Crystal & Space group & Case & Functional & Surface energy per unit area [J/m²] \\
\hline
LiCe2Os & Fm-3m & (111) surface & r2SCAN+rVV10 & 1.11 \\